Simulation summary

Calculations on an isolated pair of neutral Na and W atoms (lowest electronic state found, relative to the separate atoms) with scalar-relativistic PBE0 (remark: not checked against measurements; lacks spin-orbit coupling, which matters here) yield a V(r = 1.5 Å) of 13.21 eV, a V(r = 1.6 Å) of 9.214 eV, a V(r = 1.8 Å) of 4.345 eV, a V(r = 2 Å) of 1.822 eV, a V(r = 2.2 Å) of 0.427 eV and a V(r = 2.4 Å) of -0.339 eV.
With PBEsol ΔSCF on r2SCAN+rVV10 geometries, we obtain for a Cl atom (bonded to Sn; Cl-Sn 2.39 Å; one of 2 alike) of intact adsorbed SnCl4 on amorphous Al2O3 bearing 7.2 OH groups per square nanometer (coverage 0.90 per nm²) (remark: its lab check passed, but had no case like this; one small patch, and a learned potential made the glass; the surface is metastable, as it has a lower form) a Cl 2p3/2 core-electron binding energy (CEBE) from the adsorbate-free substrate's vacuum level on a scale anchored to one measured line of 203.85 eV.
With PBE0-D3(BJ)/SMD//B3LYP-D4, we obtain for the aqueous oxidation of the Ge-H bond of Ge(GeH3)3-H (a cluster model of germanium) by peracetic acid (3 further explicit waters, etchant at 1 mol/L, one-step oxidation) (remark: this method missed its lab check) a Gibbs free energy of the reactant complex relative to the separated reactants at 25 °C of 18.5 kJ mol⁻¹, a ΔG(separated reactants → TS, 25 °C) for concerted formation of Ge–O and H–O and cleavage of Ge–H and O–O of 89.2 kJ mol⁻¹ and a ΔG of the product complex vs. separated reactants (25 °C) of -340.1 kJ mol⁻¹.
With a mean-field microkinetic model on r2SCAN+rVV10//rev-vdW-DF2 (worse than guessing on published processes), we obtain for thermal ALD of Ir on Ir(111) from Ir(EtCp)(cod), then chd (doses: 10 Pa for 2 s then 100 Pa for 10 s, with 5 s purges, chd: 1,3-cyclohexadiene, cod: 1,5-cyclooctadiene) (remark: this model missed its lab check; the model has no sink for the precursor's carbon, so any that stays limits growth; no growth of Ir, with solid C favoured; that may be false, as this functional puts deposition too far uphill) a net Ir GPC at 200 °C of 0.00 atoms/nm², a net Ir GPC at 300 °C of 0.00 atoms/nm² and a net Ir GPC at 400 °C of 0.00 atoms/nm².
Calculations on an In atom (neighbours O at 2.12, 2.14, 2.15, 2.19 and 2.56 Å; H at 1.82 Å; nearest metal In at 3.13 Å; 1.82 Å from the defect) at interstitial H (charge -1; as H on metal; nearest metals In at 1.8 Å, In at 1.9 Å, Ga at 3.1 Å, In at 3.2 Å and In at 3.4 Å) in indium gallium oxide (amorphous, 3 In per 1 Ga) with r²SCAN (remark: such values missed their lab check, which had only other elements; a learned potential made the glass; usually not the lowest form at this charge; includes a lasting rearrangement of the glass) yield a ¹¹⁵In quadrupolar coupling constant C_Q of 225 MHz and an electric-field-gradient (EFG) asymmetry η of 0.25.
With r2SCAN+rVV10, we obtain for a vacuum-separated HfO2 (010) slab containing 6 cation layers and constructed from the monoclinic structure (space group P21/c) (with 2 × (O replaced by NH) on each face per 26 Å² cell) (remark: not checked against measurements) a bond length averaged over cation layer 1 as counted from each of the two surfaces of 2.108 Å, a bond length averaged over cation layer 2 as counted from each of the two surfaces of 2.143 Å and a bond length averaged over cation layer 3 as counted from each of the two surfaces of 2.122 Å.
Calculations on O⁻ production by DEA to gas-phase RuOCl3 with RuCl3 as the neutral fragment with ωB97M-V//ωB97X-D3(BJ) (remark: not checked against measurements; unsure, as CCSD(T) disagrees) yield a thermodynamic threshold energy at 0 K of 2.43 eV.
Calculations on cubic Rh1 Zn1 (#221) with RPBE (remark: not checked against measurements) yield a ballistic conductance per unit area across the (001) plane of 1.02 ×10¹⁵ S/m², a ballistic conductance per unit area across the (110) plane of 0.976 ×10¹⁵ S/m², a ballistic conductance per unit area across the (111) plane of 0.977 ×10¹⁵ S/m² and a ⟨G/A⟩ in the ballistic limit, averaged over all plane normals of 0.988 ×10¹⁵ S/m².
With r2SCAN+rVV10//rev-vdW-DF2, we obtain for atomic Cl coadsorbed with 7.9 preadsorbed CO per nm² on Rh(111) (1.01 nm² cell) (remark: the same calculation in rev-vdW-DF2 missed its lab check on clean surfaces; the slab's lower magnetic state isn't used) an adsorption energy E_ads (negative = bound) of -3.24 eV and a ΔE_ads relative to the clean surface (positive = weaker adsorption) of 0.58 eV.
Calculations on gaseous Mg(vinyl)Cl (name: chloro(vinyl)magnesium) with ωB97M-V//ωB97X-D3(BJ) (remark: not checked against measurements) yield a vertical ionisation energy (VIE) of 9.97 eV, an adiabatic ionization energy (AIE) of 9.00 eV, an adiabatic electron affinity of 0.52 eV and an anion vertical detachment energy of 1.17 eV.
Calculations on an O atom (bonded to 3 In and 1 Ga; 3.36 Å from the defect) at an O vacancy holding two H (charge 0; as two H on metals; the missing O was bonded to 1 In, 1 Ga and 2 Zn; nearest metals Zn at 1.9 Å, Ga at 1.9 Å, Zn at 2.2 Å, In at 2.8 Å and Ga at 3.4 Å) in amorphous InGaZnO_x (In/Ga/Zn molar ratio 3/1/2) with r²SCAN (remark: not checked against measurements; a learned potential made the glass; with the core hole its sign may differ) yield an O 1s binding energy shift in the initial-state approximation, relative to the O mean in the pristine film of -0.07 eV and an O 1s binding energy shift in the initial-state approximation, relative to the same atom without the defect of 0.08 eV.
Calculations on an O vacancy near the interface of SiO2 on 4H-SiC(11-20) (0.6 Å into the amorphous SiO2 from interface 1) with r²SCAN (remark: one site in one model; shallow levels aren't counted) yield a lowest-energy charge state throughout the 4H-SiC gap of 0.00 e.